Task: estimate the LDA on r²SCAN+rVV10 geometries result for free-standing TiO2 in the rutile structure (P42/mnm, (001) slab, thickness = 12 cation layers) (pristine surface) (remark: not checked against measurements; these methods wrongly put other TiO2 phases below rutile).
Answer: total energy minus that of the bulk rutile (P42/mnm) phase 351.6 meV per cation